Simulation summary

MoF$_6$(ads) → MoF$_5$(ads) + F(ads) on Mo(110) at a F precoverage of 10.7 nm⁻², cell cross-section 1.12 nm^2
functional: rev-vdW-DF2
remark: this method missed its lab check on clean surfaces' barriers; the layer has a lower arrangement that the search missed; the layer rearranges into a higher form than its reference, and a lower one may exist; DFT didn't follow the whole path; the clean surface's value is doubtful
transition-state energy relative to that on the clean surface, both referenced to the gas phase: 0.54 eV

the reaction N2H4* → 2 NH2* on Ru(0001) precovered with 1.9 acac per nm², 1.59 nm² cell, acac: acetylacetonate
functional: rev-vdW-DF2
remark: this method missed its lab check on clean surfaces' barriers; the clean surface's cell may differ in width
transition-state energy relative to that on the clean surface, both referenced to the gas phase: -0.22 eV